GGA-PBEsol predicts that Ca/W co-substituted Pca2₁ Hf0.5Zr0.5O2 (Ca on 3.12% of cation sites, W on 3.12% of cation sites) (stress-free, one quasi-random Hf15Zr15CaWO64 cell, uniform polarization reversal through the tetragonal structure) (remark: not checked against measurements) has a polarization switching barrier of 46.2 meV per formula unit, an energy difference between the reversed and initial states at fixed dopant positions of -1.9 meV per formula unit and a half of the polarisation reversal 2P_s along the c-axis of 53.6 μC/cm2.
LDA predicts that N/F anion-codoped Pca21 ZrO2, N on 1.56% and F on 1.56% of the anion sublattice (stress-free, Zr32O62NF cell, uniform polarization reversal with the polar and spacer layers swapping roles) (remark: not checked against measurements) has a polarization switching barrier of 53.1 meV per formula unit, an energy difference between the reversed and initial states at fixed dopant positions of 27.4 meV per formula unit and a half of the polarisation reversal 2P_s along the c-axis of 55.4 μC/cm2.
GGA-PBEsol predicts that polar o-Hf0.5Zr0.5O2 with 6.25% of the cations replaced by Ca and 3.12% of the O sites left vacant as compensation ((001) film at +2% biaxial strain, one quasi-random Hf15Zr15Ca2O62 cell, uniform polarization reversal with oxygen crossing the cation planes, through Pbcm) (remark: not checked against measurements) has a polarization switching barrier of 144.2 meV per formula unit, an energy difference between the reversed and initial states at fixed dopant positions of 1.1 meV per formula unit and a half of the polarisation reversal 2P_s along the c-axis of 65.8 μC/cm2.
r²SCAN+rVV10 predicts that polar orthorhombic (Pca21) ZrO2 with Ce on 12.5% of the cation sites ((111) film at -2% biaxial strain, one quasi-random Zr28Ce4O64 cell, uniform polarization reversal through the tetragonal structure) (remark: not checked against measurements) has a polarization switching barrier of 23.6 meV per formula unit, an energy difference between the reversed and initial states at fixed dopant positions of 9.7 meV per formula unit, a half of the polarisation reversal 2P_s along the c-axis of 51.2 μC/cm2 and a spontaneous polarisation normal to the film surface, Ps,⊥ of 30.5 μC/cm2.
GGA-PBEsol gives polar o-Hf0.5Zr0.5O2 with 3.12% of the cations replaced by Ba and 1.56% of the O sites left vacant as compensation ((001) film at 0% biaxial strain, one quasi-random Zr16Hf15BaO63 cell, uniform polarization reversal with oxygen crossing the cation planes, through Pbcm) (remark: not checked against measurements) a polarization switching barrier of 147.0 meV per formula unit, an energy difference between the reversed and initial states at fixed dopant positions of 0.6 meV per formula unit and a half of the polarisation reversal 2P_s along the c-axis of 64.1 μC/cm2.
r²SCAN+rVV10 predicts that Al/Nb co-substituted Pca2₁ HfO2 (Al on 6.25% of cation sites, Nb on 6.25% of cation sites) ((001) film at -2% biaxial strain, one quasi-random Hf28Al2Nb2O64 cell, uniform polarization reversal with oxygen crossing the cation planes, through Pbcm) (remark: not checked against measurements) has a polarization switching barrier of 138.1 meV per formula unit, an energy difference between the reversed and initial states at fixed dopant positions of 1.4 meV per formula unit and a half of the polarisation reversal 2P_s along the c-axis of 70.9 μC/cm2.
r²SCAN+rVV10 gives wurtzite Al0.67Sc0.33N containing 16.7 at.% yttrium relative to total cations ((0001) film at +2% biaxial strain, one quasi-random Al24Sc16Y8N48 cell, lowest unconstrained path found for polarization reversal in 48 formula units) (remark: not checked against measurements) a polarization switching barrier of 30.0 meV per formula unit.
r²SCAN+rVV10 gives polar orthorhombic (Pca21) Hf0.5Zr0.5O2 with Al on 3.12% of the cation sites and H on 1.56% of the anion sites (stress-free, one quasi-random Zr16Hf15AlO63H cell, uniform polarization reversal with the polar and spacer layers swapping roles) (remark: not checked against measurements; another path to the same state is lower) a polarization switching barrier of 103.4 meV per formula unit.
LDA gives Ge/Ti co-substituted Pca2₁ ZrO2 (Ge on 3.12% of cation sites, Ti on 3.12% of cation sites) (stress-free, one quasi-random Zr30GeTiO64 cell, uniform polarization reversal with oxygen crossing the cation planes, through Pbcm) (remark: not checked against measurements) a polarization switching barrier of 124.9 meV per formula unit, an energy difference between the reversed and initial states at fixed dopant positions of -0.7 meV per formula unit and a half of the polarisation reversal 2P_s along the c-axis of 70.9 μC/cm2.
HSE06 on r²SCAN+rVV10 geometries gives HfO2 (orthorhombic, Pca21, polar) with 3.12% of the anions replaced by S (stress-free, Hf32O62S2 cell, uniform polarization reversal with the polar and spacer layers swapping roles) (remark: not checked against measurements; may be too low, as this method's own top may lie elsewhere) a polarization switching barrier of 56.3 meV per formula unit.
r²SCAN+rVV10 predicts that wurtzite ZnO with Li on 8.33% of the cation sites and Y on 8.33% of the cation sites (stress-free, one quasi-random Zn40Li4Y4O48 cell, uniform polarization reversal through the layered hexagonal structure) (remark: not checked against measurements) has a polarization switching barrier of 62.7 meV per formula unit, an energy difference between the reversed and initial states at fixed dopant positions of -4.4 meV per formula unit and a half of the polarisation reversal 2P_s along the c-axis of 74.1 μC/cm2.
r²SCAN+rVV10 gives wz-GaN:Mg,Sn with 16.7% Mg and 16.7% Sn as percentages of all cation sites (stress-free, one quasi-random Ga32Mg8Sn8N48 cell, uniform polarization reversal through the layered hexagonal structure) (remark: not checked against measurements) a polarization switching barrier of 344.1 meV per formula unit, an energy difference between the reversed and initial states at fixed dopant positions of -1.3 meV per formula unit and a half of the polarisation reversal 2P_s along the c-axis of 126.2 μC/cm2.
LDA predicts that polar o-HfO2 with 6.25% of the cations replaced by Sc and 1.56% of the O sites left vacant as compensation ((001) film at +3% biaxial strain, one quasi-random Hf30Sc2O63 cell, lowest unconstrained path found for polarization reversal in 32 formula units) (remark: not checked against measurements; the path passes a structure below both polar states; its saddle is one of uniform reversal) has a polarization switching barrier of 16.6 meV per formula unit.
r²SCAN predicts that Pca2₁ Hf0.5Zr0.5O2 with 12.5% Ce on the cation sites ((111) film at 0% biaxial strain, one quasi-random Hf14Zr14Ce4O64 cell, lowest unconstrained path found for polarization reversal in 32 formula units) (remark: not checked against measurements) has a polarization switching barrier of 38.3 meV per formula unit.
GGA-PBEsol gives polar o-HfO2 with 12.5% of the cations replaced by Gd and 3.12% of the O sites left vacant as compensation ((111) film at +2% biaxial strain, one quasi-random Hf28Gd4O62 cell, uniform polarization reversal with oxygen crossing the cation planes, through Pbcm) (remark: not checked against measurements) a polarization switching barrier of 185.6 meV per formula unit, an energy difference between the reversed and initial states at fixed dopant positions of 21.4 meV per formula unit and a half of the polarisation reversal 2P_s along the c-axis of 72.3 μC/cm2.
LDA gives polar o-HfO2 with 6.25% of the cations replaced by Y and 1.56% of the O sites left vacant as compensation ((111) film at +2% biaxial strain, one quasi-random Hf30Y2O63 cell, uniform polarization reversal through the tetragonal structure) (remark: not checked against measurements; the tetragonal structure is distorted) a polarization switching barrier of 43.3 meV per formula unit, an energy difference between the reversed and initial states at fixed dopant positions of 12.7 meV per formula unit and a half of the polarisation reversal 2P_s along the c-axis of 46.9 μC/cm2.
GGA-PBEsol predicts that wurtzite ZnS containing 41.7 at.% magnesium relative to total cations (stress-free, one quasi-random Zn28Mg20S48 cell, lowest unconstrained path found for polarization reversal in 48 formula units) (remark: not checked against measurements) has a polarization switching barrier of 64.5 meV per formula unit.
LDA predicts that wz-GaN:Be,Ti with 8.33% Be and 8.33% Ti as percentages of all cation sites (stress-free, one quasi-random Ga40Be4Ti4N48 cell, lowest unconstrained path found for polarization reversal in 48 formula units) (remark: not checked against measurements) has a polarization switching barrier of 101.7 meV per formula unit.
LDA predicts that wurtzite Al0.75Sc0.25N with oxygen substituted on 6.25% of anion sites and a compensating cation-vacancy concentration of 2.08% of cation sites ((0001) film at +2% biaxial strain, one quasi-random Al35Sc12N45O3 cell, uniform polarization reversal through the layered hexagonal structure) (remark: not checked against measurements) has a polarization switching barrier of 119.0 meV per formula unit and an energy difference between the reversed and initial states at fixed dopant positions of 8.2 meV per formula unit.